Simulation summary

According to DFT-LDA, Gd,Ta-codoped polar orthorhombic HfO$_2$ (Pca2₁) with 6.25% Gd and 6.25% Ta on the cation sites (zero pressure, one Hf$_{28}$Gd$_2$Ta$_2$O$_{64}$ SQS) (remark: not checked against measurements; 4f levels left out) has a theoretical VBM–CBM gap (counting any defect levels) of 3.72 eV.
At the HSE06 on r²SCAN+rVV10 geometries level, the antipolar Pbca polymorph of Hf$_{0.5}$Zr$_{0.5}$O$_2$ co-substituted with gadolinium (3.12% of metal sites) and scandium (3.12% of metal sites) and compensated by oxygen vacancies (1.56% of oxygen sites) (zero pressure, one Hf$_{15}$Zr$_{15}$GdScO$_{63}$ SQS) (remark: not checked against measurements; 4f levels left out) shows a theoretical VBM–CBM gap (counting any defect levels) of 5.05 eV.
At the HSE06 on r²SCAN+rVV10 geometries level, antipolar orthorhombic (Pbca) Hf0.5Zr0.5O2 with Ti on 6.25% of the cation sites (clamped to the polar phase's (001) plane at 0% biaxial strain, in its own lowest orientation, one quasi-random Hf15Zr15Ti2O64 cell) (remark: not checked against measurements) shows a theoretical VBM–CBM gap (counting any defect levels) of 4.68 eV.
At the HSE06 on r²SCAN+rVV10 geometries level, wurtzite Al0.75Sc0.25N with Mg on 12.5% of the cation sites and compensating vacancies on 4.17% of the N sites (stress-free, one quasi-random Al30Sc12Mg6N46 cell) (remark: this method missed its lab check) shows a theoretical VBM–CBM gap (counting any defect levels) of 2.37 eV.